DFT results

HSE06@PBE run on Li2O (Fm-3m), (111) surface, 10.7 Å film finished: ionization potential (IP) = 5.22 eV